Y2Ir3Si5 (Ibam): theory against experiment

### Band gap
| source | value | notes |
|---|---|---|
| GGA-PBEsol | 0.00 eV | calculated |
| GGA-PBE | 0.00 eV | calculated |
| r²SCAN | 0.00 eV | calculated |
| LDA | 0.00 eV | calculated |
| measured | 0 eV | a metal, no gap |